First-principles data

| compound | symmetry | case | functional | density of states N(E) averaged over approximately E_F ± 0.2 eV [states/eV per atom] | spin polarisation near the Fermi level [%] | maximum local spin moment [μB] | ΔE vs. the undeformed cell [meV atom⁻¹] | applied uniaxial stress (σ > 0 for tension) [GPa] |
|---|---|---|---|---|---|---|---|---|
| vanadium germanide VGe3 | Pm-3n, #223 | under uniaxial strain of +1.6% in the [111] direction | PBEsol | 0.578 | -36.43 | 1.395 | -0.038 | -0.165 |